Computed values

| Compound | Case | Method | Remark | Base-10 logarithm of the uptake rate on Ru(0001) relative to SiO₂ at 150 °C | Base-10 logarithm of the uptake rate on Ru(0001) relative to SiO₂ at 250 °C | Base-10 logarithm of the uptake rate on Ru(0001) relative to SiO₂ at 350 °C |
|---|---|---|---|---|---|---|
| bare Ru(0001) versus amorphous SiO2 with 4.1 OH per nm² | initial uptake of HfCl4 after the inhibitor butanal (100 Pa; a layer with a one-molecule gap in each cell wherever it stays), precursor at 10 Pa | transition-state theory on optB88-vdW//r2SCAN+rVV10 (no better than guessing on published processes) | r2SCAN+rVV10 missed its lab check on sticking probabilities; first steps on ideal surfaces, not a film's selectivity; one patch of a glass that a learned potential made; the slab has a lower form; this approach missed its lab check on selectivity; uptake on Ru(0001) may be too high | 0.0 | 0.0 | 0.1 |